amorphous In-Ga-O with In:Ga = 1:1, O atom (bonded to 1 In and 2 Ga at 1.84 to 2.32 Å), undefected host, quenched structure no. 3 by r2SCAN with semicore states (remark: such values missed their lab check; a learned potential made the glass) -> ¹⁷O C_Q 5.31 MHz
amorphous indium gallium zinc oxide with an atomic ratio of In:Ga:Zn = 5:1:6, Ga atom (neighbours O at 1.77, 1.82 and 1.83 Å; H at 1.67 Å; nearest metal Zn at 2.86 Å; 1.67 Å from the defect) at an O vacancy holding one H (charge -1; as H on metal; the missing O was bonded to 1 In, 1 Ga and 2 Zn; nearest metals Zn at 1.9 Å, Ga at 1.9 Å, In at 2.2 Å, Zn at 2.3 Å and Zn at 3.4 Å) by r2SCAN ΔSCF (remark: not checked against measurements; a learned potential made the glass; it may ionize in a larger cell; metals trap two of the electrons, and in HSE06 such forms are almost never as stable as charge +1; without the cell's charged background, about 0.2 eV higher per unit of positive charge) -> Ga 2p chemical shift in binding energy, referenced to the average of all Ga sites in the defect-free film -0.14 eV
Hf adatom on bare TiN(100) by r2SCAN+rVV10 (remark: the program warned about an electronic state) -> d(ad–N), shortest, most stable site 1.99 angstrom, height h at the preferred adsorption site, above the top atom of the clean surface 1.97 angstrom, Bader charge at the preferred adsorption site 0.40 e, Hirshfeld spin moment (absolute value) of the adsorbed atom at its global-minimum adsorption site 0.76 μB
hydroxylated wurtzite ZnO(0001) (5.6 bridging OH/nm²), O atom (in HOZn; bonded to H and Zn, and to Zn of the surface; accepting an H bond from O) of the adsorbed product of the step O-ZnEt* + H2O → O-Zn(OH)* + C2H6 (earlier: ZnEt2 binds at O-H and loses Et as C2H6), coverage 0.92 × 10¹⁴ cm⁻² by r2SCAN ΔSCF on r2SCAN+rVV10 geometries (remark: its lab check passed, but had no case like this; the slab has an unscreened polarization field; the slab's own field lowers the top's lines by roughly 0.2 eV against the substrate's; the product may have lower forms) -> O 1s binding energy (referenced to the vacuum level of the adsorbate-free surface, calibrated to one measured line) 534.58 eV, O 1s relative binding energy (substrate line set to zero) 1.30 eV, initial-state term of ΔE_B(O 1s) relative to the substrate line 0.20 eV
HF-modified H:Si0.5Ge0.5(100)-(2×1) (2.4 added HF/nm², originally one H per dimer atom), recoil ejection of SiF3 from the surface, 1.22 nm² cell, 0 K, initial velocity along the outward normal given to the whole SiF3 unit, which is anchored by 1 Si-Ge bond and whose Si sits 1.01 Å below the top atom by DFT-r2SCAN -> bond length d_Si–Ge to the substrate before the impulse 2.35 angstrom, mean Si-F bond length within the group (before the kick) 1.59 Å, Q_Bader(group) before recoil -0.06 e
Al6Re (Cmcm), structure optimized with r2SCAN, axes chosen so that c > a > b by r2SCAN + Boltzmann transport with a constant mean free path (remark: this method missed its lab check; the mean Hall coefficient's sign depends on the scattering that is assumed; so anisotropic that a polycrystal's value can lie far from the mean) -> ordinary Hall effect (OHE) coefficient in a weak a-axis magnetic field at 295 K (negative for electrons) -0.639 ×10⁻¹⁰ m³/C, ordinary low-field Hall coefficient R_H for B ∥ b at 295 K (negative for electrons) -2.40 ×10⁻¹⁰ m³/C, 295 K low-field ordinary Hall coefficient (B along c, electrons negative, holes positive) 1.28 ×10⁻¹⁰ m³/C, directional mean of the ordinary Hall coefficient for ω_cτ ≪ 1 at 295 K (R_H < 0 for electrons) -0.587 ×10⁻¹⁰ m³/C
α-quartz O2Si, C_Si–K_i center, charge 0, C1 symmetry, local vibrational mode: the 2nd highest of 3, in a phonon gap by DFT-r2SCAN -> mode kinetic energy fraction on the defect C 0.44, mode kinetic energy fraction on O at 1.39 Å from the defect's C 0.14, squared amplitude of the normalized mass-weighted eigenvector on an O atom close to the defect 0.09, mode kinetic energy fraction on O at 1.38 Å from the defect's C 0.08, vibration angle of the defect's C atom with respect to the c-axis 28 °
the reaction CH3CH(CH3)OH* → CH3CH(CH2)OH* + H* on Ru(0001) precovered with 1.9 (EtCp) per nm², 1.59 nm² cell by RPBE//rev-vdW-DF2 (remark: the clean surface's cell may differ in width) -> ΔΔE_TS (covered − clean, each vs. gas phase) 1.10 eV